{"compound": "HfZrAg", "space_group": "No. 129", "system": "neutral O_i defect, 24-atom cell, μ_i = μ_i(pure element)", "method": "WC", "remark": "doubtful: it includes the strain energy of another functional's geometry", "formation energy [eV]": -6.0}
{"compound": "SrMg4Ge3", "space_group": "No. 123", "system": "neutral V_Ge defect (8-fold site), 32-atom cell, μ_i = μ_i(pure element)", "method": "MACE-MPA-0 (machine-learned potential)", "formation energy [eV]": 1.8}
{"compound": "In2GaAs3", "space_group": "P21", "system": "neutral Ga-on-In antisite (site 1 of 2), 24-atom cell, from the pure elements", "method": "DFT (LDA)", "remark": "doubtful: it includes the strain energy of another functional's geometry", "formation energy [eV]": 0.0}
{"compound": "NbWSi2C4", "space_group": "P3m1", "system": "neutral Si vacancy (site 1 of 2), 32-atom cell, from the pure elements", "method": "DFT-PBEsol", "formation energy [eV]": 6.2}
{"compound": "HfPtS4", "space_group": "No. 164", "system": "neutral V_Pt defect, 24-atom cell, μ_i = μ_i(pure element)", "method": "rev-vdW-DF2", "formation energy [eV]": 3.8}
{"compound": "La4Zn3Bi8", "space_group": "No. 42", "system": "neutral La_Zn defect (site 1 of 2), 30-atom cell, μ_i = μ_i(pure element)", "method": "DFT-r2SCAN", "remark": "doubtful", "formation energy [eV]": 0.5}
{"compound": "TiNbMo2Al12", "space_group": "No. 139", "system": "neutral Nb_Al defect (next to 8 Al, 2 Mo, 1 Nb and 1 Ti), 32-atom cell, μ_i = μ_i(pure element)", "method": "DFT-HSE06", "remark": "doubtful: it includes the strain energy of another functional's geometry", "formation energy [eV]": 1.6}
{"compound": "Pt3Ni5Ge5Si3", "space_group": "Cm", "system": "neutral Ge vacancy (site 2 of 4), 32-atom cell, from the pure elements", "method": "DFT-PBEsol", "formation energy [eV]": 1.8}
{"compound": "BaMgAl2Si", "space_group": "No. 44", "system": "neutral Mg_Al defect (4-fold site), 25-atom cell, μ_i = μ_i(pure element)", "method": "r2SCAN+D3(BJ)-ATM", "formation energy [eV]": -0.1}
{"compound": "Hg7STe6", "space_group": "I-4m2", "system": "neutral Hg vacancy (site 1 of 4), 28-atom cell, from the pure elements", "method": "DFT-r2SCAN", "formation energy [eV]": 1.7}
{"compound": "Ba2Pd6AlB", "space_group": "No. 12", "system": "neutral Ba_i defect, 30-atom cell, μ_i = μ_i(pure element)", "method": "DFT-PBEsol", "formation energy [eV]": 1.9}
{"compound": "Sr2CdO3", "space_group": "No. 44", "system": "neutral Cd_i defect, 30-atom cell, μ_i = μ_i(pure element)", "method": "DFT-HSE06", "remark": "doubtful: it includes the strain energy of another functional's geometry", "formation energy [eV]": 4.0}
{"compound": "Sn3Ge3Si", "space_group": "No. 1", "system": "neutral Ge_Sn defect (site 1 of 6), 42-atom cell, μ_i = μ_i(pure element)", "method": "DFT-PBEsol", "formation energy [eV]": 0.0}
{"compound": "ordered Cd0.5Zn0.5S0.5Se0.5", "space_group": "No. 160", "system": "neutral V_Se defect (site 3 of 4), 48-atom cell, μ_i = μ_i(pure element)", "method": "r2SCAN+D3(BJ)", "formation energy [eV]": 2.2}
{"compound": "Hf2TiCrN4", "space_group": "No. 119", "system": "neutral Cr_Ti defect, 32-atom cell, μ_i = μ_i(pure element)", "method": "DFT-PBEsol", "formation energy [eV]": 2.7}
{"compound": "Y2IrNi3As4", "space_group": "No. 115", "system": "neutral Ir_Ni defect (4-fold site), 30-atom cell, μ_i = μ_i(pure element)", "method": "DFT-r2SCAN", "formation energy [eV]": -0.3}
{"compound": "CoPt6Ni5", "space_group": "P4/mmm", "system": "neutral Ni vacancy (site 2 of 3), 48-atom cell, from the pure elements", "method": "SevenNet-l3i5 (machine-learned potential)", "formation energy [eV]": 0.9}
{"compound": "MgCu2GeSe4", "space_group": "No. 121", "system": "neutral V_Cu defect, 32-atom cell, μ_i = μ_i(pure element)", "method": "vdW-DF-cx", "remark": "doubtful: it includes the strain energy of another functional's geometry", "formation energy [eV]": 0.0}
{"compound": "TaMoS4", "space_group": "R3m", "system": "neutral S vacancy (site 2 of 4), 24-atom cell, from the pure elements", "method": "MS0", "remark": "doubtful: it includes the strain energy of another functional's geometry", "formation energy [eV]": 2.5}
{"compound": "La6RhSn2", "space_group": "No. 157", "system": "neutral V_La defect (12-fold site), 27-atom cell, μ_i = μ_i(pure element)", "method": "DFT-r2SCAN", "formation energy [eV]": 1.0}
{"compound": "ordered Hf0.5Ti0.5CoCuAl", "space_group": "No. 115", "system": "neutral Al_Cu defect, 32-atom cell, μ_i = μ_i(pure element)", "method": "rev-vdW-DF2", "remark": "doubtful: it includes the strain energy of another functional's geometry", "formation energy [eV]": 0.0}
{"compound": "Sr2MgAu3Al4", "space_group": "No. 115", "system": "neutral V_Al defect (site 2 of 3), 30-atom cell, μ_i = μ_i(pure element)", "method": "DFT-r2SCAN", "formation energy [eV]": 1.5}
{"compound": "Rh3Cu", "space_group": "No. 12", "system": "neutral V_Rh defect (site 2 of 3), Cu-rich environment, 32 atoms per supercell", "method": "DFT-PBEsol", "formation energy [eV]": 1.7}
{"compound": "PdAuSnBi", "space_group": "P3m1", "system": "neutral Au-on-Pd antisite, 36-atom cell, from the pure elements", "method": "DFT-HSE06", "remark": "doubtful: it includes the strain energy of another functional's geometry", "formation energy [eV]": 1.0}
{"compound": "PtAu4Ag", "space_group": "No. 65", "system": "neutral Au_Ag defect, 36-atom cell, μ_i = μ_i(pure element)", "method": "DFT-PBEsol", "formation energy [eV]": 0.1}
{"compound": "ordered Mg2.5Zn0.5Ag", "space_group": "No. 55", "system": "neutral V_Zn defect, 32-atom cell, μ_i = μ_i(pure element)", "method": "DFT-HSE06", "remark": "doubtful: it includes the strain energy of another functional's geometry", "formation energy [eV]": 0.2}
{"compound": "Pt3Cu2Al10", "space_group": "C2/m", "system": "neutral Al vacancy (site 2 of 5), 45-atom cell, from the pure elements", "method": "BEEF-vdW", "remark": "doubtful: it includes the strain energy of another functional's geometry", "formation energy [eV]": 1.8}
{"compound": "RhPd3", "space_group": "Pm-3m", "system": "neutral H interstitial, 32-atom cell, Pd-rich", "method": "r2SCAN+SOC", "formation energy [eV]": 0.0}
{"compound": "Nb2VSi2", "space_group": "No. 127", "system": "neutral C_i defect, 30-atom cell, μ_i = μ_i(pure element)", "method": "optB88-vdW", "remark": "doubtful: it includes the strain energy of another functional's geometry", "formation energy [eV]": -0.1}
{"compound": "ordered In0.4Al0.6P0.4As0.6", "space_group": "No. 5", "system": "neutral P_i defect, 30-atom cell, μ_i = μ_i(pure element)", "method": "MACE-MPA-0+D3(BJ) (machine-learned potential)", "formation energy [eV]": 2.2}
{"compound": "Sc4In3N7", "space_group": "Imm2", "system": "neutral N vacancy (site 1 of 7), 28-atom cell, from the pure elements", "method": "PET-OMat-S (machine-learned potential)", "formation energy [eV]": 1.8}
{"compound": "Mg6ZnAl", "space_group": "C2/m", "system": "neutral Zn interstitial, 32-atom cell, from the pure elements", "method": "DFT-HSE06", "remark": "doubtful: it includes the strain energy of another functional's geometry", "formation energy [eV]": 1.1}